- reaction Ru(Me-amd)2(CO)2* → Ru(Me-amd)2(CO)* + CO* on Ru(0001), Me-amd: N,N'-dimethylacetamidinate: harmonic transition-state theory on optB88-vdW//rev-vdW-DF2 (remark: the same calculation in rev-vdW-DF2 missed its lab check on barriers; the barrier may be far too high, as the path may not begin at the reactant's lowest pose) log₁₀ of the forward rate constant kf (s⁻¹) at 200 °C 10.2, log₁₀ of the forward rate constant kf (s⁻¹) at 300 °C 10.6, log₁₀ of the forward rate constant kf (s⁻¹) at 400 °C 10.9, log10 kb (s⁻¹ per site, unit coverages) at 300 °C 8.0
- gaseous Si(SiH3)Cl2, name: dichloro(silyl)silicon: G0W0@ωB97X-D3(BJ)//ωB97X-D3(BJ) (remark: not checked against measurements) BE of occupied level 1 (levels counted from the highest, degeneracies grouped) 8.5 eV, BE of occupied level 2 (levels counted from the highest, degeneracies grouped) 11.0 eV, BE of occupied level 3 (levels counted from the highest, degeneracies grouped) 11.5 eV, BE of occupied level 4 (levels counted from the highest, degeneracies grouped) 12.0 eV, BE of occupied level 5 (levels counted from the highest, degeneracies grouped) 12.4 eV, BE of occupied level 6 (levels counted from the highest, degeneracies grouped) 12.7 eV
- alpha-Al2O3 (R-3c), C on Al's site, net spin 0 μB at charge -1 and 1 μB at charge -2, in a metastable form at charge -1: HSE06 hybrid DFT (remark: it has rearranged away from the named sites; one charge is never the lowest (negative U)) mass-weighted displacement ΔQ between charge states -1 and -2 6.18 amu^½ Å, ΔR_max between charge states -1 and -2 0.95 Å
- product complex of the gas-phase ligand exchange MoCp2Cl2 + Al(CH3)3 → Mo(CH3)Cp2Cl + Al(CH3)2Cl, singlet: ωB97M-V//ωB97X-D3(BJ) (remark: not checked against measurements; spin-contaminated) enthalpy relative to the separated reactants at 298 K -167.5 kJ mol⁻¹
- α-cristobalite SiO2(101) with 4.9 single silanols per nm², reaction O-InMe2* + H → O-InMe* + CH4 (ligand's removal by a hydrogen atom; following O-H* + InMe3 → O-InMe2* + CH4; the grafted In is bonded to one O and one OH of the surface), 1.63 nm² cell: HSE06-D3(BJ)//r2SCAN+rVV10 with a ωB97M-V cluster correction (remark: not checked against measurements; an electron probably moves, or a bond changes, on adsorption; the surface has already gained unpaired spins) reactant adsorption energy (negative if bound) -0.25 eV
- gaseous Sn(dmae)2, name: bis(2-dimethylaminoethoxo)tin: ωB97M-V//ωB97X-D3(BJ) (remark: the ion is at best metastable) Sn(5p) character of the attached electron's orbital in the anion's rearranged structure 92 %, O(2p) character of the attached electron's orbital in the anion's rearranged structure 5 %, r_rms of the excess-electron orbital (rearranged anion) 2.2 Å
- breaking of the Zr-O bond in a cluster model of ZrO2, Zr(OH)2F-OZr(OH)3, by aqueous H2O2 along a pathway that preserves the latter's O-O bond, 3 further explicit waters, etchant at 1 mol/L, a path on which the metal first binds the new group: ωB97M-V/C-PCM//B3LYP-D4 (remark: this method missed its lab check; the metal has fewer neighbors than in many solids, so may react far more easily than its film; the metal may hold too few waters; ωB97M-V's barriers on metals are below measured ones; forms with a further bridge, which can be much lower, were left out) free energy of activation ΔG_act (25 °C, max. rise from reactants or any prior minimum) 61.6 kJ mol⁻¹, log10 of the Eyring rate constant per bond (s⁻¹) at 25 °C and 1 M etchant 2.0
- MoSi2 (molybdenum disilicide) (I4/mmm), Cl at a vacancy trap on the Si sublattice: PBEsol on rescaled r2SCAN geometries (remark: not checked against measurements) log10 of the vacancy-to-host-atom ratio at which half of the chlorine is trapped at 100 °C -92.3, log10 of the vacancy-to-host-atom ratio at which half of the chlorine is trapped at 400 °C -51.3, log10 of the vacancy-to-host-atom ratio at which half of the chlorine is trapped at 800 °C -32.3
- interstitial K in amorphous Y2Si2O7, Fermi level at mid-gap: r2SCAN+rVV10 on r2SCAN geometries (remark: not checked against measurements; a learned potential made the glass) lowest-energy charge state 1 e
- non-crystalline In-Ga oxide of metal composition In:Ga = 3:1, O atom (neighbours Ga at 1.82 Å (which has 4 O), Ga at 1.84 Å (5 O), In at 2.14 Å (6 O)), defect-free, quenched sample 7: LAK ΔSCF on r2SCAN geometries (remark: not checked against measurements; a learned potential made the glass) ΔEB(O 1s) with respect to the pristine-film O average 0.00 eV
- bare Cu(100), Cl atom (bonded to B, and to Cu of the surface; one of 2 alike) of intact adsorbed BCl3, coverage 0.99 per nm²: r2SCAN+rVV10 r(Cl-B) 1.85 Å, Cl–Cu(surf) bond length 2.51 Å, z coordinate relative to the highest non-hydrogen atom of the slab without adsorbate 2.6 Å
- Ni (nickel) (Fm-3m), suspended (111)-oriented film, 0.2 nm in thickness,, 1 atomic layer: r2SCAN on rescaled PBEsol geometries g(EF), electronic density of states per atom at the Fermi level 1.53 states/(eV atom)